Calculated properties

Compound, Space group, Case, measured, Method, Calculated bandgap energy [eV]
cubic ScN, -, +0.75% biaxial strain in the (110) plane, unstrained ScN (Fm-3m): band gap = 0.9 eV, LDA, 0.00
orthorhombic InGa3Al2N6, "C222, #21", -, -, mBJ, 2.84
hexagonal Sc2O3, "P6_3/mmc, #194", on the lattice of Ga2O3, unstrained Sc2O3 (Ia-3): band gap = 5.7 eV, HSE, 5.00
cubic MgLa3Ru, "Pm-3m, #221", -, -, rSCAN, 0.00
ZnSiBiSb, I212121, -, -, HSE, 0.41
Zr2NiGeSi, C2/m, -, -, HISS, 0.00
cubic BaVSe3, "Pm-3m, #221", -, -, revTPSS, 0.00
alpha-MoO3, "Pnma, #62", "+1.6% biaxial strain in the (100) plane, other dimensions held", unstrained MoO3 (Pnma): band gap = 2.9 eV (crystalline), rev-vdW-DF2, 1.95